PBEsol predicts that a (001)-oriented film of AgHfSc (approximately 12 Å in thickness, {001}-oriented in the parent tetragonal frame, yttrium in place of the outermost scandium) has a work function of 3.64 eV.

HSE06 gives the (110) surface of Ti3Ru [Fm-3m] (8.8 Å film) a work function of 4.23 eV.

r²SCAN+SOC gives the (100) surface of LaAu2Zn2 [I4/mmm] (4.1 Å film) a work function of 3.84 eV.

PBEsol gives the (11-20) surface of CaAu2Al [R-3m] (4.5 Å film) a work function of 3.10 eV.

r2SCAN predicts that a (001)-oriented VNbSi surface [Pnma] (slab thickness = 15.7 Å) has a work function of 4.17 eV.

LDA gives the (001) surface of Mg4Pt2Ga3 [C2/m] (10.9 Å film) a work function of 3.44 eV.

r2SCAN gives a (110)-oriented RhRuZrMg surface [F$\bar{4}$3m] (slab thickness = 8.9 Å) a work function of 4.25 eV.

HSE06 predicts that a (001)-oriented PdFeSb$_4$ surface [P2$_1$/c] (slab thickness = 6.4 Å) (remark: doubtful) has a work function of 4.54 eV.

HSE06 gives a (10$\bar{1}$1)-oriented film of Al$_7$Ta$_6$ (≈13 Å thick, Al → Ga substitution at the outermost Al sites) a work function of 3.95 eV.

HSE06 predicts that a (11$\bar{2}$0)-oriented film of HfMgAs$_2$ (around 8 Å in thickness, indices relative to the ordered structure's axes, outermost As exchanged for Bi) (remark: doubtful: this k-mesh is coarse for a metal) has a work function of 4.22 eV.

r2SCAN predicts that the (10-10) surface of V3Cr3Ge2 [R32] (9.4 Å film) has a work function of 4.22 eV.

HISS predicts that a two-dimensional crystal of Ti$_2$PSe$_2$ [R$\bar{3}$m] (1L) has a work function of 5.42 eV.

r2SCAN gives a (110)-oriented Cu$_4$NiPt$_5$ surface [P4/mmm] (slab thickness = 3.8 Å) (remark: doubtful) a work function of 5.32 eV.

TM gives the (001) surface of LaSn [Cmcm] (8.8 Å film) a work function of 3.04 eV.

PBEsol predicts that a (10$\bar{1}$0)-oriented In$_3$AuNi$_2$Y$_3$ surface [P$\bar{6}$2m] (slab thickness = 13.0 Å) has a work function of 3.49 eV.

HSE06 predicts that a (100)-oriented Co$_5$Ta$_4$ surface [I4/mmm] (slab thickness = 12.0 Å) has a work function of 3.75 eV.

r²SCAN+D3(BJ)-ATM gives a (100)-oriented Sn$_2$Ir$_2$Ba surface [P4/nmm] (slab thickness = 6.8 Å) a work function of 3.50 eV.

r²SCAN+rVV10 predicts that a neutral H-site vacancy (10-fold site) in a sheet of LuH$_2$Br (32-atom supercell) (remark: doubtful) has a work function of 4.00 eV.

r2SCAN gives the (111) surface of Ni [Fm-3m] (10.0 Å film) a work function of 4.88 eV. Measurements on it find a work function of 5.2 eV ((111) face).

N12 predicts that a (10$\bar{1}$0)-oriented Cu$_4$Ag$_5$ surface [P31m] (slab thickness = 16.5 Å) has a work function of 3.90 eV.

PBEsol gives F substituting for S (3-fold site) in a sheet of Sc2S3 (1 in 21) (remark: doubtful) a work function of 4.97 eV.

OFR2 gives a (001)-oriented film of Nb$_3$Ti$_3$Zr (around 15 Å in thickness, indices relative to the ordered structure's axes, outermost Zr exchanged for Sc) a work function of 3.17 eV.

GAM gives a (010)-oriented CuGe$_2$P$_3$ surface [Cc] (slab thickness = 17.0 Å) (remark: doubtful) a work function of 4.70 eV.

HSE06 gives a (11$\bar{2}$0)-oriented MgB surface [R$\bar{3}$m] (slab thickness = 4.7 Å) a work function of 3.84 eV.